Computed values

Q: What does r²SCAN+U give for CoMn7(PO4)12 (space group P1)?
A: The spin polarisation at the Fermi level is -99 %.